DFT results

amorphous In-Ga-Zn oxide (In:Ga:Zn = 1:2:1), O atom (bonded to 1 Ga and 3 Zn; 3.49 Å from the defect) at interstitial H (charge -1; as a hydroxyl; nearest metals Ga at 2.5 Å, Ga at 2.6 Å, Ga at 2.6 Å, Ga at 2.6 Å and In at 2.6 Å) by LAK on r2SCAN geometries (remark: such values missed their lab check; a learned potential made the glass; metals trap two of the electrons, and in HSE06 such forms are almost never as stable as charge +1) -> ¹⁷O quadrupole coupling constant (C_Q) 2.03 MHz
4H-carborundum, defect pair of a substitutional F impurity at the C site and the F interstitial (F$_\text{C}$–F$_\text{i}$), 4H polytype, charge +1, spin 1/2, on the quasi-cubic site of C, about C1 symmetry, nucleus: F with 2 Si at 1.76 to 1.80 Å, part of the defect, 2.95 Å from the atom with the most spin by PBEsol on HSE06 geometries (remark: probably depends on the cell's size) -> site spin magnetisation (Voronoi-cell integration) 0.030 electrons
Ga-Zn-O in the amorphous phase (Ga:Zn at. ratio 5:1), Ga atom (neighbours O at 1.80, 1.83 and 1.84 Å; nearest metal Ga at 2.59 Å; 1.89 Å from the defect) at an O vacancy holding one H (charge 0; as H on metal; the missing O was bonded to 3 Ga; nearest metals Ga at 1.9 Å, Ga at 1.9 Å, Ga at 2.0 Å, Ga at 3.6 Å and Zn at 3.7 Å) by HSE06 on r2SCAN geometries (remark: not checked against measurements; a learned potential made the glass; this method's Ga and In couplings were 30 to 70% too small in two measured radicals; the isotropic part lacks core polarization; this form is never the stable one in HSE06) -> isotropic hyperfine parameter for ⁶⁹Ga 1187 MHz, principal hyperfine parameter A$_{ii}$(⁶⁹Ga), smallest by absolute value 1129 MHz, intermediate-magnitude ⁶⁹Ga A-tensor principal component 1132 MHz, ⁶⁹Ga hyperfine tensor eigenvalue of greatest magnitude 1299 MHz
[Pd(OH)$_{2}$(H$_{2}$O)$_{2}$] in water, square planar, singlet by B3LYP-D4/C-PCM with no outer waters -> bond length R(Pd–OH) 1.974 Å, Pd–O(water) bond distance 2.125 Å
bare Rh(111), N atom (bonded to 2 H and C, and to Rh of the surface) of intact adsorbed MeNH2, coverage 1.01 per nm² by RPBE ΔSCF on r2SCAN+rVV10 geometries (remark: its lab check passed, but had no case like this) -> N 1s core-level binding energy (CLBE, Fermi-level reference, aligned to one measured peak) 399.90 eV
clean (110) facet of Mo, reaction WF6 → WF5* + F*, 1.12 nm² cell by r2SCAN+rVV10 (remark: this method missed its lab check on barriers; a higher saddle may lie on the way; a lower path may exist; the adsorbed molecule has a nearly broken bond) -> transition-state energy relative to the adsorbed state 0.68 eV
bare W(110), reaction Mo(NtBu)2(NMe2)2 → Mo(NtBu)(NMe2)2* + NtBu* (Mo(NtBu)2(NMe2)2 = bis(tert-butylimido)bis(dimethylamido)molybdenum) at a full inhibitor layer of acetic acid (bound by AcOH → C2H3O2* + ½ H2; 7.4 per nm²), less one molecule per cell,, 1.48 nm² cell, gas at 10 Pa by transition-state theory on rev-vdW-DF2//r2SCAN+rVV10 (remark: not checked against measurements; a surface atom is drawn up, over an unknown barrier; from a constrained structure, not a true saddle; the final products' energy is unknown; the inhibitors move aside, over an unknown barrier; with estimated vibrations) -> log10 of the site-normalised net rate (s⁻¹) at 150 °C, parallel reactions not considered -103.5, log10 of the site-normalised net rate (s⁻¹) at 250 °C, parallel reactions not considered -85.0, log10 of the site-normalised net rate (s⁻¹) at 350 °C, parallel reactions not considered -72.4
non-crystalline In$_{2}$O$_{3}$, O atom (neighbours In at 2.02 Å (which has 5 O), In at 2.15 Å (6 O), In at 2.17 Å (5 O)), defect-free, quenched sample 2, 1 eV broadening, energy scale calibrated to ZnO's measured peak by r2SCAN with a full core hole (remark: such values missed their lab check; a learned potential made the glass) -> O K-edge absorption onset at a cross section of 0.25 Mb 531.20 eV, intensity-weighted mean energy of the O K-edge absorption (528–548 eV) 538.15 eV, O K-edge XANES peak energy (peak 1 of 3) 533.4 eV, hν at the 2nd of 3 O K-edge absorption maxima 537.4 eV, O K-edge absorption peak energy (3rd of 3 peaks) 539.8 eV
elemental ruthenium in P6$_{3}$/mmc, Mg solute atom at an Ru lattice site, coherent TB on (10$\bar{1}$1), by PBEsol on r2SCAN geometries (remark: not checked against measurements) -> ΔE$_{seg}$ (smaller-volume site in the fault plane, negative = segregation favored) -0.166 eV, ΔE$_{seg}$ (most favorable site near the fault, negative = segregation favored) -0.206 eV
the reaction NbH(Cp)* → Nb(Cp)* + H* on Si-terminated NbSi2(10-12) by harmonic transition-state theory on r2SCAN+rVV10//rev-vdW-DF2 (remark: the same calculation in rev-vdW-DF2 missed its lab check on barriers) -> log10(k$_{1}$/s⁻¹), forward step, T = 200 °C 7.6, log10(k$_{1}$/s⁻¹), forward step, T = 300 °C 8.6, log10(k$_{1}$/s⁻¹), forward step, T = 400 °C 9.3, lg(k$_{rev}$/s⁻¹) at 300 °C, site-normalised, unit coverages 7.3
Ni$_{8}$Bi$_{8}$SI in P4, r2SCAN structure by r²SCAN -> Sharvin conductance per unit area through the (001) plane 0.432 ×10¹⁵ S/m², Sharvin conductance per unit area through the (100) plane 0.138 ×10¹⁵ S/m², Sharvin conductance per unit area through the (110) plane 0.147 ×10¹⁵ S/m², Sharvin conductance per unit area through the (101) plane 0.402 ×10¹⁵ S/m², Sharvin conductance per unit area through the (111) plane 0.378 ×10¹⁵ S/m²
c-elemental silicon, interstitial As (As$_\text{i}$) diffusion, path: the lowest for long-range travel, charge -1 by r²SCAN (remark: a rival form or path lies close; this method missed its lab check) -> migration energy E$_{m}$ at ΔV/V$_{0}$ = -1.5% (hydrostatic) 0.598 eV, migration energy E$_{m}$ at ΔV/V$_{0}$ = +1.5% (hydrostatic) 0.574 eV, E$_{m}$ at +2% biaxial (001) in-plane strain, most favourable orientation 0.350 eV, E$_{m}$ under [110] uniaxial stress at -1% strain (most favourable orientation) 0.554 eV, E$_{m}$ under [110] uniaxial stress at +1% strain (most favourable orientation) 0.593 eV